DFT results

gaseous Mo(O)EtCl⁺, doublet, cation of: chloro(ethyl)oxomolybdenum / ωB97X-D3(BJ) / Hirshfeld spin on the Et ligand 0.07 / unpaired spin population on chlorine from Hirshfeld analysis 0.04